DFT results

compound; case; theory; remark; result
amorphous oxide of In and Zn in the atomic ratio 1:2; In atom (bonded to 5 O at 2.08 to 2.29 Å), defect-free quenched configuration #7; LAK on r2SCAN geometries; "such values missed their lab check, which had only other elements; a learned potential made the glass"; ¹¹⁵In C_Q 340 MHz
amorphous phase of In-Ga-Zn-O with 2:3:1 cation stoichiometry; "In atom (with a share of the trapped electrons; neighbours O at 2.09, 2.13, 2.15 and 2.62 Å; nearest metal In at 2.88 Å; 3.48 Å from the defect) at interstitial H (charge -1; as a hydroxyl; nearest metals Ga at 2.5 Å, In at 2.6 Å, In at 2.7 Å, In at 3.0 Å and In at 3.2 Å)"; LAK on r2SCAN geometries; "such values missed their lab check, which had only other elements; a learned potential made the glass; it may ionize in a larger cell; metals trap two of the electrons, and in HSE06 such forms are almost never as stable as charge +1; the sign means little, as η is near 1"; "¹¹⁵In C_Q -288 MHz; asymmetry parameter η of the electric field gradient tensor 0.95"
amorphous oxide of In and Ga in the atomic ratio 1:5; "In atom (bonded to 6 O; 3.63 Å from the defect) at interstitial H (charge -1; as H on metal; nearest metals Ga at 1.6 Å, Ga at 2.3 Å, Ga at 2.4 Å, Ga at 2.8 Å and Ga at 3.0 Å)"; HSE06 on r2SCAN geometries; "such values missed their lab check, which had only other elements; a learned potential made the glass; usually not the lowest form at this charge; the sign means little, as η is near 1"; ¹¹⁵In C_Q 166 MHz
amorphous oxide of In and Ga in the atomic ratio 1:2; In atom (bonded to 5 O at 2.11 to 2.24 Å), defect-free quenched configuration #7; r2SCAN with semicore states; "such values missed their lab check, which had only other elements; a learned potential made the glass"; ¹¹⁵In C_Q -231 MHz
amorphous phase of In-Ga-Zn-O with 2:1:2 cation stoichiometry; In atom (bonded to 5 O at 2.06 to 2.39 Å), defect-free quenched configuration #5; r2SCAN with semicore states; "such values missed their lab check, which had only other elements; a learned potential made the glass; the sign means little, as η is near 1"; ¹¹⁵In C_Q -335 MHz
amorphous oxide of In and Zn in the atomic ratio 1:1; In atom (bonded to 5 O at 2.09 to 2.21 Å), defect-free quenched configuration #7; LAK on r2SCAN geometries; "such values missed their lab check, which had only other elements; a learned potential made the glass"; ¹¹⁵In C_Q -191 MHz
amorphous In-Zn oxide (In:Zn = 5:1); "In atom (bonded to 6 O; 3.84 Å from the defect) at an O vacancy holding one H (charge -1; as H on metal; the missing O was bonded to 3 In; nearest metals In at 1.7 Å, In at 1.9 Å, In at 2.3 Å, Zn at 3.0 Å and In at 3.8 Å)"; HSE06 on r2SCAN geometries; "such values missed their lab check, which had only other elements; a learned potential made the glass; it may ionize in a larger cell; metals trap two of the electrons, and in HSE06 such forms are almost never as stable as charge +1"; ¹¹⁵In C_Q -168 MHz
amorphous phase of In-Ga-Zn-O with 1:4:1 cation stoichiometry; "In atom (bonded to 5 O; 2.73 Å from the defect) at interstitial H (charge -1; as a hydroxyl; nearest metals Zn at 2.7 Å, In at 2.7 Å, In at 3.1 Å, Zn at 3.2 Å and Ga at 3.3 Å)"; LAK on r2SCAN geometries; "such values missed their lab check, which had only other elements; a learned potential made the glass; metals trap two of the electrons, and in HSE06 such forms are almost never as stable as charge +1"; ¹¹⁵In C_Q -121 MHz
amorphous phase of In-Ga-Zn-O with 1:1:2 cation stoichiometry; "In atom (with a share of the trapped electrons; neighbours O at 2.10, 2.21, 2.22 and 2.64 Å; nearest metal Zn at 2.60 Å; 1.75 Å from the defect) at an O vacancy with one H 3.1 Å away (charge -1; as H on metal; the missing O was bonded to 2 Ga and 1 Zn; the metals nearest to the vacant site are In at 1.8 Å, Zn at 2.1 Å, Ga at 2.7 Å, In at 3.0 Å and Ga at 3.1 Å)"; LAK on r2SCAN geometries; "such values missed their lab check, which had only other elements; a learned potential made the glass; it may ionize in a larger cell; metals trap two of the electrons, and in HSE06 such forms are almost never as stable as charge +1; the sign means little, as η is near 1"; "¹¹⁵In C_Q -314 MHz; asymmetry parameter η of the electric field gradient tensor 0.93"
amorphous phase of In-Ga-Zn-O with 3:1:1 cation stoichiometry; "In atom (neighbours O at 2.14, 2.17, 2.25, 2.25 and 2.28 Å; H at 1.84 Å; nearest metal Ga at 3.02 Å; 1.84 Å from the defect) at an O vacancy holding two H (charge +2; as one H on metal and a hydroxyl; the missing O was bonded to 4 In; nearest metals In at 2.1 Å, In at 2.5 Å, In at 2.6 Å, In at 3.1 Å and In at 3.7 Å)"; DFT (r2SCAN); "such values missed their lab check, which had only other elements; a learned potential made the glass"; "¹¹⁵In C_Q -189 MHz; asymmetry parameter η of the electric field gradient tensor 0.37"
amorphous phase of In-Ga-Zn-O with 3:2:1 cation stoichiometry; "In atom (bonded to 5 O; 3.11 Å from the defect) at interstitial H (charge -1; as a hydroxyl; nearest metals Ga at 2.5 Å, In at 2.6 Å, Zn at 2.6 Å, Zn at 3.0 Å and In at 3.1 Å)"; HSE06 on r2SCAN geometries; "such values missed their lab check, which had only other elements; a learned potential made the glass; it may ionize in a larger cell; metals trap two of the electrons, and in HSE06 such forms are almost never as stable as charge +1; includes a lasting rearrangement of the glass"; ¹¹⁵In C_Q -185 MHz
amorphous oxide of In and Zn in the atomic ratio 2:1; In atom (bonded to 6 O at 2.11 to 2.27 Å), defect-free quenched configuration #4; r2SCAN with semicore states; "such values missed their lab check, which had only other elements; a learned potential made the glass"; ¹¹⁵In C_Q 191 MHz
amorphous oxide of In and Zn in the atomic ratio 1:3; "In atom (bonded to 5 O; 3.58 Å from the defect) at an O vacancy with one H 3.9 Å away (charge -1; as H on metal; the missing O was bonded to 1 In and 3 Zn; the metals nearest to the vacant site are Zn at 1.5 Å, Zn at 1.7 Å, Zn at 1.8 Å, Zn at 2.6 Å and Zn at 2.9 Å)"; LAK on r2SCAN geometries; "such values missed their lab check, which had only other elements; a learned potential made the glass; metals trap two of the electrons, and in HSE06 such forms are almost never as stable as charge +1"; ¹¹⁵In C_Q -115 MHz
amorphous In-Ga oxide (In:Ga = 2:1); In atom (bonded to 6 O at 2.07 to 2.29 Å), defect-free, quenched sample 5; LAK on r2SCAN geometries; "such values missed their lab check, which had only other elements; a learned potential made the glass"; ¹¹⁵In C_Q -183 MHz
amorphous oxide of In and Ga in the atomic ratio 3:1; "In atom (bonded to 5 O; 2.85 Å from the defect) at an O vacancy with one H 2.6 Å away (charge -1; as H on metal; the missing O was bonded to 3 In; the metals nearest to the vacant site are In at 1.6 Å, In at 2.2 Å, In at 2.5 Å, In at 2.8 Å and Ga at 3.0 Å)"; LAK on r2SCAN geometries; "such values missed their lab check, which had only other elements; a learned potential made the glass; it may ionize in a larger cell; metals trap two of the electrons, and in HSE06 such forms are almost never as stable as charge +1; the sign means little, as η is near 1"; ¹¹⁵In C_Q -184 MHz
In2O3 in the amorphous state; "In atom (bonded to 6 O; 2.05 Å from the defect) at an O vacancy (charge +2; the missing O was bonded to 3 In; nearest metals In at 2.1 Å, In at 2.2 Å, In at 2.4 Å, In at 2.8 Å and In at 3.3 Å)"; DFT (r2SCAN); "such values missed their lab check, which had only other elements; a learned potential made the glass"; "¹¹⁵In C_Q -169 MHz; asymmetry parameter η of the electric field gradient tensor 0.43"
amorphous In-Ga-Zn oxide (In:Ga:Zn = 5:1:6); "In atom (neighbours O at 2.11, 2.16, 2.17 and 2.21 Å; H at 1.77 Å; nearest metal Zn at 2.98 Å; 1.77 Å from the defect) at an O vacancy holding two H (charge 0; as two H on metals; the missing O was bonded to 1 In and 2 Zn; nearest metals Zn at 1.9 Å, In at 2.1 Å, Zn at 2.1 Å, Zn at 2.8 Å and Zn at 3.0 Å)"; LAK on r2SCAN geometries; "such values missed their lab check, which had only other elements; a learned potential made the glass; includes a lasting rearrangement of the glass"; "¹¹⁵In C_Q 334 MHz; asymmetry parameter η of the electric field gradient tensor 0.56"
amorphous phase of In-Ga-Zn-O with 10:1:1 cation stoichiometry; "In atom (neighbours O at 2.13, 2.17, 2.27 and 2.34 Å; H at 1.84 and 1.87 Å; nearest metal In at 2.96 Å; 1.81 Å from the defect) at an O vacancy holding two H (charge 0; as two H on metals; the missing O was bonded to 2 In and 1 Ga; nearest metals In at 1.8 Å, In at 2.1 Å, Ga at 2.9 Å, In at 3.2 Å and In at 3.5 Å)"; LAK on r2SCAN geometries; "such values missed their lab check, which had only other elements; a learned potential made the glass"; "¹¹⁵In C_Q -231 MHz; asymmetry parameter η of the electric field gradient tensor 0.23"
amorphous In-Ga-Zn oxide (In:Ga:Zn = 4:1:1); "In atom (bonded to 5 O; 3.50 Å from the defect) at interstitial H (charge -1; as H on metal; nearest metals In at 1.9 Å, In at 2.0 Å, In at 2.7 Å, In at 2.9 Å and In at 3.5 Å)"; LAK on r2SCAN geometries; "such values missed their lab check, which had only other elements; a learned potential made the glass; usually not the lowest form at this charge"; ¹¹⁵In C_Q -81 MHz
amorphous oxide of In and Ga in the atomic ratio 1:1; In atom (bonded to 6 O at 2.07 to 2.53 Å), defect-free quenched configuration #7; r2SCAN with semicore states; "such values missed their lab check, which had only other elements; a learned potential made the glass"; ¹¹⁵In C_Q 303 MHz
amorphous InGaZnO4; "In atom (bonded to 5 O; 3.54 Å from the defect) at an O vacancy (charge +2; the missing O was bonded to 1 In, 1 Ga and 2 Zn; nearest metals Zn at 1.9 Å, Ga at 2.0 Å, Zn at 2.4 Å, In at 2.5 Å and Ga at 3.2 Å)"; HSE06 on r2SCAN geometries; "such values missed their lab check, which had only other elements; a learned potential made the glass"; ¹¹⁵In C_Q -191 MHz
amorphous phase of In-Ga-Zn-O with 2:1:3 cation stoichiometry; In atom (bonded to 5 O at 2.04 to 2.28 Å), defect-free quenched configuration #3; LAK on r2SCAN geometries; "such values missed their lab check, which had only other elements; a learned potential made the glass"; ¹¹⁵In C_Q -214 MHz
amorphous In-Ga-Zn oxide (In:Ga:Zn = 5:1:3); "In atom (bonded to 5 O; 2.30 Å from the defect) at an O vacancy (charge +2; the missing O was bonded to 2 In and 2 Zn; nearest metals In at 2.3 Å, In at 2.5 Å, Zn at 2.5 Å, Zn at 2.7 Å and Zn at 2.8 Å)"; LAK on r2SCAN geometries; "such values missed their lab check, which had only other elements; a learned potential made the glass; includes a lasting rearrangement of the glass; the sign means little, as η is near 1"; ¹¹⁵In C_Q 185 MHz
amorphous In-Ga-Zn oxide (In:Ga:Zn = 3:1:2); "In atom (with a share of the trapped electrons; neighbours O at 2.28, 2.30, 2.30 and 2.45 Å; nearest metal Zn at 3.21 Å; 1.8 Å from the defect) at an O vacancy with one H 2.1 Å away (charge -1; as H on metal; the missing O was bonded to 3 In; the metals nearest to the vacant site are In at 1.8 Å, In at 2.1 Å, In at 2.5 Å, In at 3.7 Å and In at 3.7 Å)"; LAK on r2SCAN geometries; "such values missed their lab check, which had only other elements; a learned potential made the glass; the structure isn't a minimum in HSE06; it may ionize in a larger cell; metals trap two of the electrons, and in HSE06 such forms are almost never as stable as charge +1"; "¹¹⁵In C_Q -215 MHz; asymmetry parameter η of the electric field gradient tensor 0.74"